Formula	System	Method	Remark	Nuclear quadrupole coupling constant C_Q of ¹⁷O [MHz]
a-InGaZnO (In:Ga:Zn = 4:1:1)	O atom (bonded to 2 In and 2 Ga; 3.07 Å from the defect) at interstitial H (charge +1; as a hydroxyl; nearest metals In at 2.5 Å, In at 2.6 Å, In at 2.8 Å, Ga at 3.1 Å and In at 3.1 Å)	LAK on r²SCAN geometries	such values missed their lab check; a learned potential made the glass	3.49